- wurtzite CdS, point defect V_Cd×, 36 atoms/cell: PBE (remark: doubtful: the moment doesn't fit the electron count, so bands are partly filled on this k-mesh) net μ_spin per cell 1.25 μB, highest spin moment of any atom 0.135 μB
- Mo6SnS8 (R-3), neutral S vacancy (3-fold site), 30-atom cell: PBE (remark: doubtful: the average over energy may be far from the value at the Fermi level itself, and can even change the other way) density of states within about 0.4 eV of the Fermi energy 0.499 states/eV per atom